Calculated properties

r²SCAN+rVV10 predicts that a regular silicon-silicon bond near the interface of SiO₂ with (001) silicon (structural model 3) (1.6 Å into the Si from interface 1, total charge 0, reaction: Si-Si + H2S → Si-SH + H-Si) (remark: one path at one site in one model; an end point may not be fully relaxed; more than one step, with one saddle converged; the products have a lower arrangement; not checked against measurements) has a reverse barrier of 0.98 eV. r²SCAN with semicore states predicts that an O atom (bonded to 3 In and 1 Ga at 2.07 to 2.26 Å) in amorphous indium-gallium oxide (2:1 In:Ga) (sample 5, generated by quenching, no defect introduced) (remark: such values missed their lab check; a learned potential made the glass) has a quadrupole coupling C_Q of ¹⁷O of 2.71 MHz. r²SCAN ΔSCF gives N on O's site next to Zn on Ga's site in β-Ga2O3 (C2/m) (charge 0, on the O site with 3 Ga at 1.84 to 1.94 Å and the Ga site with 4 O at 1.84 to 1.87 Å, atom: N with 1 O at 1.57 Å, 2 Ga at 1.93 to 2.00 Å and 1 Zn at 2.00 Å, part of the defect) (remark: such values missed their lab check) a core-level N 1s binding-energy shift (relative to N on O's site at charge -1) of 3.25 eV, an initial-state part of the N 1s shift (relative to N on O's site at charge -1) of 3.06 eV and a final-state (screening) part of the N 1s shift (relative to N on O's site at charge -1) of 0.19 eV. GGA-PBEsol predicts that perovskite SrTiO3 with 4 Nd for Sr and 4 Al for Ti in 8 formula units (one quasi-random cell, stress-free) (remark: not checked against measurements) has an energy relative to 0.5 perovskite SrTiO3 + 0.5 perovskite NdAlO3 of 81.8 meV per formula unit. TASK on r²SCAN+rVV10 geometries gives WSe₂ (2H polytype, P63/mmc) containing 3.2×10²⁰ Sb atoms per cm³ on 1% of its Se lattice sites (layered bulk, neutral dopants in a periodic supercell, undoped r2SCAN+rVV10 lattice parameters, without SOC) (remark: not checked against measurements) an energy of the conduction valley at 0.25 of the way from K to H relative to the band edge (undoped host) of 0.186 eV, a change on doping in the energy of the conduction valley at 0.25 of the way from K to H relative to the band edge of 0.006 eV, a depth of the valence valley at K below the valence band edge (undoped host) of 0.222 eV and a change on doping in the depth of the valence valley at K below the valence band edge of -0.056 eV. HSE06 on r²SCAN+rVV10 geometries predicts that rock salt Al0.75Sc0.25N with Ca on 4.17% of the cation sites and Si on 4.17% of the cation sites (stress-free, one quasi-random Al32Sc12Si2Ca2N48 cell) (remark: the same calculation in r2SCAN+rVV10 missed its lab check) has an energy relative to the wurtzite phase of 208.9 meV per formula unit. r²SCAN ΔSCF predicts that a H–Zr defect pair (Hᵢ–Zr_Al) in w-AlN (charge 0, atom: Zr with 1 H at 1.86 Å and 5 N at 2.05 to 2.92 Å, part of the defect) (remark: such values missed their lab check, which had only other elements) has a core-level Zr 3d binding-energy shift (relative to Zr on Al's site at charge +1) of -0.87 eV, an initial-state part of the Zr 3d shift (relative to Zr on Al's site at charge +1) of -0.82 eV and a final-state (screening) part of the Zr 3d shift (relative to Zr on Al's site at charge +1) of -0.05 eV. HSE06 gives a Co substitutional on Y (Co_Y) in cubic O₃Y₂ (Ia-3) (ground-state configuration in each charge state) (remark: not checked against measurements) a relaxation volume (charge -2, Fermi level at the valence band top) of 4.2 Å³ and a relaxation volume (charge -2, Fermi level at the conduction band bottom) of -5.1 Å³. r²SCAN+rVV10 gives an isolated slab with 6 metal-atom layers built from bulk ferroelectric Pca21 ZrO₂ in the (001) orientation (polar axis: c, cell: 1x2 (53 Å²), adsorbates per cell: 2 each of OH⁻ (positive face) and H⁺ (negative face), dopants per cell: 1 Ba on Zr sites (middle layers), O vacancies per cell: 1) (remark: not checked against measurements) a mean change on doping in the bond vectors of cation layer 1 (counted from the polarization's positive face) of 0.06 Å, a mean change on doping in the bond vectors of cation layer 2 (counted from the polarization's positive face) of 0.07 Å, a mean change on doping in the bond vectors of cation layer 3 (counted from the polarization's positive face) of 0.29 Å, a mean change on doping in the bond vectors of cation layer 4 (counted from the polarization's positive face) of 0.51 Å, a mean change on doping in the bond vectors of cation layer 5 (counted from the polarization's positive face) of 0.40 Å and a mean change on doping in the bond vectors of cation layer 6 (counted from the polarization's positive face) of 0.28 Å. r²SCAN predicts that Ge-substituted BP (F-43m, B-site dopant fraction 6.25%, dopant concentration 2.7×10²¹ cm⁻³) (neutral dopant in a -43m configuration, repeated periodically, cell clamped at the dopant-free r2SCAN lattice) (remark: not checked against measurements) has a mean nearest-neighbor distance of Ge of 2.214 Å, a displacement of Ge from the lattice site of 0.00 Å and a mean nearest-neighbor distance of the replaced atom in the undoped host of 1.964 Å. r²SCAN gives an O atom (bonded to 2 In, 1 Ga and 1 Zn; 2.88 Å from the defect) at an O vacancy holding one H (charge +1; as H on metal; the missing O was bonded to 3 In; nearest metals In at 2.1 Å, In at 2.3 Å, In at 2.5 Å, Zn at 3.4 Å and In at 3.5 Å) in non-crystalline In–Ga–Zn oxide with [In]:[Ga]:[Zn] = 5:1:6 (remark: such values missed their lab check; a learned potential made the glass) a quadrupole coupling C_Q of ¹⁷O of 3.65 MHz and a field-gradient asymmetry η of 0.82. rev-vdW-DF2 predicts that SiH₃ adsorbed on Ru(10-15) with an Si precoverage of 5.9 nm⁻² (surface cell area 1.35 nm²) has a shortest bond from adsorbate Si to surface Ru of 2.31 Å, a shortest bond from adsorbate H to surface Ru of 1.70 Å and a longest Si-H bond length within the adsorbate of 1.80 Å.